First-principles data

| compound | space group | system | functional | remark | result |
|---|---|---|---|---|---|
| CoSi<sub>2</sub> | Fm-3m, cubic | random distribution of Ge on the Si sublattice, 2.9 defects per 100 lattice sites, i.e. 4% of the Si sublattice | r²SCAN on PBEsol geometries | - | electronic density of states at the Fermi energy, N(E<sub>F</sub>) 0.30 states/(eV atom) |
| Ag | Fm-3m, cubic | freestanding (100) thin film (t = 1.85 nm), thickness of 9 atomic planes | r²SCAN | - | electronic density of states at the Fermi energy, N(E<sub>F</sub>) 0.258 states/(eV atom) |
| RuAl | Pm-3m, cubic | freestanding (100) thin film (t = 1.04 nm), 7 atomic layers, Al-terminated on both sides, ordered N adlayer of 5.6 atoms/nm² on the top surface | PBEsol on rescaled r²SCAN geometries | - | density of states at the Fermi energy per conductor atom 0.314 states/(eV atom) |
| TaN | P-6m2, hexagonal | freestanding [2-1-10]-oriented nanowire, 0.61 nm in diameter,, wire stoichiometry Ta<sub>4</sub>N<sub>4</sub>, 8 atoms in the 1D unit cell | RPBE on rescaled r²SCAN geometries | - | electronic density of states at the Fermi energy, N(E<sub>F</sub>) 0.371 states/(eV atom) |
| ZrSi<sub>2</sub> | Cmcm, orthorhombic | random distribution of Zr on the Si sublattice, 5.9 defects per 100 lattice sites, i.e. 9% of the Si sublattice | LDA on PBEsol geometries | the lattice partly rebuilt itself on relaxing | electronic density of states at the Fermi energy, N(E<sub>F</sub>) 0.34 states/(eV atom) |
| Al<sub>3</sub>Zr | I4/mmm, tetragonal | random distribution of Zr on the Al sublattice, D0_23 structure, 12.0 defects per 100 lattice sites, i.e. 16% of the Al sublattice | LDA on PBEsol geometries | - | electronic density of states at the Fermi energy, N(E<sub>F</sub>) 0.54 states/(eV atom) |
| MoSi<sub>2</sub> | I4/mmm, tetragonal | freestanding [001]-oriented nanowire, 0.44 nm in diameter,, wire stoichiometry Mo<sub>3</sub>Si<sub>6</sub>, 9 atoms in the 1D unit cell | PBEsol on rescaled r²SCAN geometries | partly reconstructed from the ideal cut | electronic density of states at the Fermi energy, N(E<sub>F</sub>) 0.702 states/(eV atom) |
| MoP | P-6m2, hexagonal | freestanding (0001) thin film (t = 1.75 nm), 11 atomic layers, Mo-terminated on both sides, ordered N adlayer of 5.5 atoms/nm² on the top surface | RPBE on rescaled r²SCAN geometries | - | density of states at the Fermi energy per conductor atom 0.576 states/(eV atom) |
| CoSi | P2<sub>1</sub>3, cubic | nitrogen atoms inserted at random interstitial positions, c = 3.1/100 per lattice site | r²SCAN on PBEsol geometries | - | electronic density of states at the Fermi energy, N(E<sub>F</sub>) 0.22 states/(eV atom) |
| Co | P6<sub>3</sub>/mmc, hexagonal | freestanding [10-10]-oriented nanowire, 0.86 nm in diameter,, 24 atoms per unit cell | RPBE on rescaled PBEsol geometries | a lower magnetic state may have been missed | electronic density of states at the Fermi energy, N(E<sub>F</sub>) 1.42 states/(eV atom) |
| WSi<sub>2</sub> | I4/mmm, tetragonal | freestanding [100]-oriented nanowire, 1.06 nm in diameter,, wire stoichiometry W<sub>7</sub>Si<sub>14</sub>, 21 atoms in the 1D unit cell | RPBE on rescaled r²SCAN geometries | functionals differ widely on its moments; its moments gain little, and may vanish with more k-points | electronic density of states at the Fermi energy, N(E<sub>F</sub>) 0.777 states/(eV atom) |
| Al | Fm-3m, cubic | freestanding (111) thin film (t = 0.92 nm), thickness of 4 atomic planes | RPBE on rescaled r²SCAN geometries | - | electronic density of states at the Fermi energy, N(E<sub>F</sub>) 0.506 states/(eV atom) |
| RhAl | Pm-3m, cubic | freestanding (110) thin film (t = 1.05 nm), thickness of 5 atomic planes | RPBE on rescaled r²SCAN geometries | - | electronic density of states at the Fermi energy, N(E<sub>F</sub>) 0.360 states/(eV atom) |
| Hf<sub>2</sub>Si | I4/mcm, tetragonal | random distribution of Si on the Hf sublattice, 6.2 defects per 100 lattice sites, i.e. 9% of the Hf sublattice | r²SCAN on PBEsol geometries | - | electronic density of states at the Fermi energy, N(E<sub>F</sub>) 0.37 states/(eV atom) |
| Ir | Fm-3m, cubic | carbon atoms inserted at random interstitial positions, c = 5.8/100 per lattice site | LDA on PBEsol geometries | - | electronic density of states at the Fermi energy, N(E<sub>F</sub>) 0.96 states/(eV atom) |
| W | Im-3m, cubic | freestanding [110]-oriented nanowire, 0.8 nm in diameter,, 14 atoms per unit cell | PBEsol + non-self-consistent spin-orbit coupling on rescaled r²SCAN geometries | functionals differ widely on its moments | electronic density of states at the Fermi energy, N(E<sub>F</sub>) 1.06 states/(eV atom) |
| NiSi<sub>2</sub> | Fm-3m, cubic | freestanding (111) thin film (t = 1.55 nm), 15-atomic-layer slab, Si-terminated on both sides, unrelaxed spacing of 0.78 Å to the subsurface Ni layer | PBEsol on rescaled r²SCAN geometries | - | electronic density of states at the Fermi energy, N(E<sub>F</sub>) 0.301 states/(eV atom) |
| Rh | Fm-3m | free-standing 0.38 nm thick (100) film, 2 atomic layers | RPBE on rescaled r²SCAN geometries | functionals differ widely on its moments | electronic density of states at the Fermi energy, N(E<sub>F</sub>) 2.01 states/(eV atom) |
| Au | Fm-3m, cubic | freestanding (111) thin film (t = 2.38 nm), thickness of 10 atomic planes | PBEsol on rescaled r²SCAN geometries | - | electronic density of states at the Fermi energy, N(E<sub>F</sub>) 0.293 states/(eV atom) |
| CoAl | Pm-3m | free-standing 1.8 nm thick (110) film, 9 atomic layers | r²SCAN on rescaled PBEsol geometries | - | electronic density of states at the Fermi energy, N(E<sub>F</sub>) 0.390 states/(eV atom) |
| Ru | P63/mmc | free-standing 0.64 nm thick (0001) film, 3 atomic layers, with 7.9 H atoms/nm² adsorbed in an ordered layer on the top face | RPBE on rescaled r²SCAN geometries | - | density of states at the Fermi energy per conductor atom 1.02 states/(eV atom) |
| TiSi<sub>2</sub> | Fddd, orthorhombic | anti-site disordering, long-range atomic order 0.51, ordered limit 1, random limit 0 | GGA-PBEsol | the lattice partly rebuilt itself on relaxing; a cell changed shape, which a film might not allow; not fully relaxed | electronic density of states at the Fermi energy, N(E<sub>F</sub>) 0.52 states/(eV atom); energy per atom relative to the perfect crystal 0.314 eV/atom |
| Mo | Im-3m, cubic | freestanding (111) thin film (t = 0.73 nm), thickness of 8 atomic planes | PBEsol on rescaled r²SCAN geometries | - | electronic density of states at the Fermi energy, N(E<sub>F</sub>) 0.937 states/(eV atom) |
| Ta | Im-3m, cubic | freestanding [110]-oriented nanowire, 0.83 nm in diameter,, 14 atoms per unit cell | r²SCAN | magnetic here, unlike the bulk, perhaps spuriously; functionals differ widely on its moments | electronic density of states at the Fermi energy, N(E<sub>F</sub>) 0.521 states/(eV atom) |